Simulation summary

With r2SCAN meta-GGA, we obtain for PdSc2O4 (Pbcn) a density of 5.17 g/cm³, an energy above competing phases of 156 meV/atom and a cohesive energy of 6.13 eV/atom.
With r²SCAN+rVV10, we obtain for La3MoAs5 (P1) a density of 6.45 g/cm³, an energy above competing phases of 87 meV/atom, a cohesive energy of 5.01 eV/atom and a states at Fermi level of 0.13 per eV per atom.